- ZnInScSe3 [P21/m], (0 1 0) facet, 7.8 Å film: DFT (r2SCAN) ionization energy 5.07 eV